mBEEF gives Ni₄Au₅ in I4/mmm (remark: doubtful: it includes the strain energy of another functional's geometry) a ΔHf of 0.1 eV per atom.

DFT-r2SCAN gives HfTa₂CrC₃ in R3m a ΔHf of -0.6 eV per atom.

DFT-r2SCAN predicts that NbWAgCu in Pmm2 has a ΔHf of 0.4 eV per atom.

BEEF-vdW gives CaMg₅ZnCu in C2/c (remark: doubtful: it includes the strain energy of another functional's geometry) a ΔHf of -0.1 eV per atom.

SevenNet-0 (machine-learned potential) predicts that Zn₅In₂Se₈ in I4̄m2 has a ΔHf of -0.7 eV per atom.

DFT-HSE06 gives rhombohedral V₂O₃ (remark: doubtful: it includes the strain energy of another functional's geometry) a ΔHf of -2.8 eV per atom. Experiment gives it a formation enthalpy of -1218.8 kJ/mol (hexagonal, 298 K).

PET-OMat-S (machine-learned potential) gives Y2TiCu6 in P6/mmm a ΔHf of -0.1 eV per atom.

optB86b-vdW gives KAuO₂ in Cmcm (remark: doubtful: it includes the strain energy of another functional's geometry) a ΔHf of -0.9 eV per atom.

DFT-HSE06 gives MgZr₃Ir₂NiZn₂ in Amm2 a ΔHf of -0.6 eV per atom.

DFT-HSE06 predicts that Fe2S2ClI in Pmm2 (remark: doubtful: it includes the strain energy of another functional's geometry) has a ΔHf of -0.3 eV per atom.

MACE-MPA-0 (machine-learned potential) gives wurtzite InAs in P6₃mc a ΔHf of -0.3 eV per atom. In experiments on InAs (ZnS type, F-43m), the formation enthalpy is -57.7 kJ/mol (298 K).

DFT-HSE06 gives Ti2WMoS8 in Pmm2 (remark: doubtful: it includes the strain energy of another functional's geometry) a ΔHf of -1.1 eV per atom.

DFT-PBEsol predicts that Ga₅N₂AsSb₂ in I4̄m2 has a ΔHf of 0.0 eV per atom.

MS2 gives Cu2C2N2SeO in P3m1 (remark: doubtful: it includes the strain energy of another functional's geometry) a ΔHf of 0.3 eV per atom.

DFT-HSE06 gives Cs₄K₂SbP in P6̄m2 a ΔHf of -0.3 eV per atom.

DFT-r2SCAN gives Co₂Pt₅Ru₃Si₅ in R3m a ΔHf of 0.0 eV per atom.

RPA@r2SCAN predicts that As₅P₃ in P1 (P1 order with 75% unlike pairs) has a ΔHf of 0.0 eV per atom.

PET-OMat-S (machine-learned potential) gives Ta₂Nb₂Ru₅Co in P1̄ a ΔHf of -0.2 eV per atom.

PET-OMAD-S (machine-learned potential) gives TaNbN₂ in Cm a ΔHf of -0.9 eV per atom.

DFT-PBEsol predicts that AlSnO₃ in P3̄1m has a ΔHf of -2.3 eV per atom.

DFT (LDA) predicts that Hf₂TaGe₂ in P4/mbm (remark: doubtful: it includes the strain energy of another functional's geometry) has a ΔHf of -0.7 eV per atom.

DFT-r2SCAN gives RbBe₄As₂P in C2/m a ΔHf of -0.3 eV per atom.

WC predicts that HfNiGeSi in P4/nmm (remark: doubtful: it includes the strain energy of another functional's geometry) has a ΔHf of -0.6 eV per atom.

vdW-DF2 gives Ba₂Pt₂Pd₂Sb₃ in I4̄m2 a ΔHf of -0.8 eV per atom.

DFT-PBEsol predicts that Zn4Sn3SiAs8 in C2 has a ΔHf of -0.1 eV per atom.

DFT-r2SCAN predicts that LaInZnTeSe₂ in Pm has a ΔHf of -1.2 eV per atom.

DFT-HSE06 predicts that Zr₂AuNiCu₂In₂ in P4̄m2 has a ΔHf of -0.4 eV per atom.

MS-PBEl gives Y₃PdMg₂ in P4/mmm (remark: doubtful: it includes the strain energy of another functional's geometry) a ΔHf of -0.4 eV per atom.

DFT-r2SCAN gives CuMoF6 in P63/mmc a ΔHf of -2.1 eV per atom.

WC gives Sr2Zn3Al5 in P-4m2 (remark: doubtful: it includes the strain energy of another functional's geometry) a ΔHf of -0.3 eV per atom.

r2SCAN+rVV10 gives Nb₂AgTe₄ in P3m1 a ΔHf of -0.4 eV per atom.

DFT-r2SCAN predicts that V₆IrCo in I4/mmm (remark: doubtful: it includes the strain energy of another functional's geometry) has a ΔHf of -0.3 eV per atom.